When CH adsorbed on the Si-terminated NiSi2(111) surface precovered with 15.6 Si atoms/nm² (surface cell area 1.15 nm²) is calculated with rev-vdW-DF2 (remark: the surface itself rearranges; an adsorbed state may be short-lived), the shortest C–Si bond length between adsorbate and surface is 1.86 Å and the length of the C–H bond in the adsorbed state is 1.10 Å.
When the CH3 adsorbate on the CoSi(100) slab with mixed Co–Si termination and a pre-existing N adlayer of 6.8 atoms/nm² (surface cell area 1.17 nm²) is calculated with rev-vdW-DF2 (remark: the surface itself rearranges; the layer rearranges into a higher form than its reference, and a lower one may exist; the layer has a lower arrangement that the search missed; may include a further rebuilding of the surface), the shortest C–Si bond length between adsorbate and surface is 1.86 Å and the length of the C–H bond in the adsorbed state is 1.10 Å.